Calculated properties

When D0a Cu3Al(001) deposited on tetragonal Ga2AsP(100) [zincblende (110)] is calculated with r2SCAN+rVV10 (remark: this method failed a lab check: work of separation), the work of separation is 1.47 J/m².

When L-Mg2NF(101) deposited on orthorhombic RuAs2(001) is calculated with r2SCAN+rVV10, the work of separation is 1.20 J/m², the shortest distance across is 2.05 Å and the interface dipole is -2.24 eV.

We ran r2SCAN+rVV10 on the In(101)/PbF2(111) interface (remark: this method failed a lab check: a work of adhesion's change between two substrates) and found that its work of separation is 0.42 J/m², its work of adhesion (at most twice the metal's surface energy) is 0.42 J/m² and its contact angle is 100 degrees.

When hexagonal Pt2B(0001) deposited on rhombohedral LaAlO3(11-20) is calculated with r2SCAN+rVV10 (remark: this method failed a lab check: work of separation), the work of separation is 1.33 J/m².

When orthorhombic ScSi(111) deposited on zircon-type ZrSiO4(110) is calculated with r2SCAN+rVV10 (remark: this method failed a lab check: work of separation), the work of separation is 1.05 J/m².

We ran r2SCAN+rVV10 on hexagonal TiB2(0001) deposited on orthorhombic Sb2S3(100) (remark: this method failed a lab check: work of separation) and found that its work of separation is 3.38 J/m².

We ran r2SCAN+rVV10 on chalcopyrite CuAlTe2(110) deposited on hexagonal MoSe2(0001) and found that its work of separation is 0.22 J/m², its shortest distance across is 3.57 Å and its interface dipole is -0.12 eV.

When monoclinic Sb2AsS2(20-1) deposited on cubic SiGe(110) is calculated with r2SCAN+rVV10, the work of separation is 0.90 J/m², the shortest distance across is 2.11 Å and the interface dipole is -0.27 eV.

We ran r2SCAN+rVV10 on R-3m RbDyS2(10-14) on I-42m Cu2HgSiTe4(110) and found that its work of separation is 0.47 J/m², its shortest distance across is 2.21 Å and its interface dipole is -1.39 eV.

We ran r2SCAN+rVV10 on orthorhombic AlInN2(010) [wurtzite (10-10)] deposited on orthorhombic MgTi2O5(110) and found that its work of separation is 2.19 J/m², its shortest distance across is 2.03 Å and its interface dipole is -0.29 eV.

We ran r2SCAN+rVV10 on Fm-3m NbC(100) on Fm-3m PbSe(100) (remark: this method failed a lab check: work of separation) and found that its work of separation is 0.93 J/m².

We ran r2SCAN+rVV10 on hexagonal LaGa2(10-11) deposited on tetragonal Ti5Se4(110) and found that its work of separation is 1.14 J/m², its shortest distance across is 2.77 Å and its contact potential is 0.07 eV.